Compound & Space group & Method & Result \\
\hline
barium calcium rhenium oxide Ba$_{2}$CaReO$_{6}$ & Fm$\bar{3}$m & DFT-r2SCAN & occupation n_5p per Ba atom 5.9; mean energy of the filled barium 5p states measured from the Fermi level -13.32 eV; occupation n_5d per Re atom 4.0; mean energy of the filled rhenium 5d states measured from the Fermi level -6.40 eV; occupation n_2p per O atom 5.1; mean energy of the filled oxygen 2p states measured from the Fermi level -4.45 eV \\
Cs$_{3}$Ge$_{2}$I$_{7}$ & I4/mmm & r2SCAN+rVV10 & distance between the nearest germanium and iodine atoms 2.94 Å; distance between the nearest cesium and iodine atoms 3.81 Å \\
Ti-Cr-Al compound TiCr$_{4}$Al & F$\bar{4}$3m & DFT-r2SCAN & reflectance at 450 nm 57 %; reflectance at 550 nm 67 %; reflectance at 633 nm 64 %; reflectance at 650 nm 65 % \\
Ta$_{2}$BP & P6$_{3}$/mmc & DFT-r2SCAN & heat of formation -0.93 eV per atom \\